pertechnetyl fluoride (P21/c, no. 14) | r²SCAN+rVV10 | electron mass (at 7° from [101]): 3.3 m_e | electron mass (along b): 5.0 m_e | electron mass (at 19° from [10−1]): 7.3 m_e
Ca4VF10 (C2/m, no. 12) | r²SCAN+U | electron mass (along b): 2.1 m_e
Rb2Pb3O6 (C2/m, no. 12) | DFT (r2SCAN) | electron mass (at 4° from c): 2.5 m_e | electron mass (along b): 3.0 m_e | electron mass (at 4° from the normal to the bc plane): 3.1 m_e
Na2PbGeCl6 (R3, no. 146) | r²SCAN+rVV10 | electron mass (in the ab plane): 1.3 m_e | electron mass (along c): 0.95 m_e
C12H16OSi (P21, no. 4) | r²SCAN+rVV10 | electron mass (along b): 3.6 m_e | electron mass (at 2° from the normal to the bc plane): 11 m_e | electron mass (at 2° from c): 24 m_e
Li2AgCuBr4 (Pmn21) | r²SCAN+rVV10 | electron mass (along a): 0.31 m_e | electron mass (along c): 0.33 m_e | electron mass (along b): 0.36 m_e
Gd3Y5O12 (P1, no. 1) | DFT (r2SCAN) | electron mass (at 6° from [101]): 0.67 m_e | electron mass (across that direction): 0.65 m_e
C30H26N12S2 (P-1) | r²SCAN+rVV10 | electron mass (at 3° from the normal to the ac plane): 35 m_e